DFT results

* NiPd2Sn4 [P1]: MACE-MPA-0 (machine-learned potential) ΔH_mix relative to Ni3Sn4 (C2/m) and Pd3Sn4 (C2/m) 10.72 meV/atom